Computed values

The (11-20) surface of RaWF6 (No. 166) (film 7.6 angstroms in thickness) was studied in N12 (remark: doubtful: it includes the strain energy of another functional's geometry), where its surface energy equals 0.17 J/m2.
A neutral N interstitial defect (N_{i}) in PdCu3 (No. 194) (supercell size: 24 atoms) was studied in DFT-LDA, where its density of states within about 0.4 eV of the Fermi level equals 0.340 states/eV per atom.
A Se-on-As substitution (Se_{As}) in Al4PAsSb2 (No. 25) (site fraction 1/4) was studied in DFT (r2SCAN), where its lattice constant a equals 4.173 Å, its lattice constant b equals 8.367 Å, its lattice constant c equals 5.822 Å, its mean distance from the doped site to its 4 nearest neighbours equals 2.601 Å and its change in volume per atom equals 0.189 %.
Within r2SCAN+rVV10, a 2D form of TaTe2 (No. 160) (2 ML) is found to have a work function of 5.10 eV.
A Na-on-Mo substitution (Na_{Mo}) in AlB2-type MoB2 (site fraction 1/18) was studied in hybrid DFT (HSE06), where its density of states within about 0.4 eV of the Fermi level equals 0.368 states/eV per atom.
Within DFT (r2SCAN), neutral Ta on the Mo site (Ta_{Mo}) (next to 3 C and 3 N) in Ta2Mo2CN3 (No. 156) (supercell size: 32 atoms) (remark: doubtful: the cells may differ in a second way, such as a distortion that only some of them made, so their differences needn't come from the stated change) is found to have a largest shift of a host atom of 0.115 Å.
P substituting for As in Ba2As (I4/mmm) (1 in 10) was studied in hybrid DFT (HSE06), where its density of states within about 0.4 eV of the Fermi level equals 0.436 states/eV per atom.
The (11-20) surface of Y2PTe (No. 194) (film 10.1 angstroms in thickness) was studied in DFT (PBEsol), where its surface energy equals 1.20 J/m2.